First-principles data

## BaCaTi2O6 (space group P4/mmm)
optB86b-vdW results
mean electron mass: 0.58 m_e

## ZrPCl (space group P3m1)
PBE+D3(BJ) results
remark: without LO-TO splitting
top optical phonon: 358 cm-1